First-principles data

* rutile stannic oxide (P4₂/mnm), vanadium dopant on a tin site, charge +1: HSE (remark: rough, as an atom is too loosely held to be harmonic) force constant k of the V–O stretch (4 nearest O atoms) 2.2 eV/Å², k_stretch(V–O) for the 5th–6th nearest O -0.3 eV/Å²